Computed values

Q: What does HSE give for Si on C's site near the interface of SiO2 on 4H-SiC(1-100) (5.6 Å into the 4H-SiC from interface 1, at a site bonded to 4 Si) (remark: one site in one model; one charge is only metastable; this method missed its lab check)?
A: The vertical level above valence band of 4H-SiC (charge +2 to +1) is 0.23 eV, the relaxation energy after the vertical transition (charge +2 to +1) is 0.30 eV, the vertical level above valence band of 4H-SiC (charge +1 to +2) is -0.25 eV, the relaxation energy after the vertical transition (charge +1 to +2) is 0.18 eV and the mass-weighted displacement ΔQ between the charge states (+2/+1) is 1.1 amu^½ Å.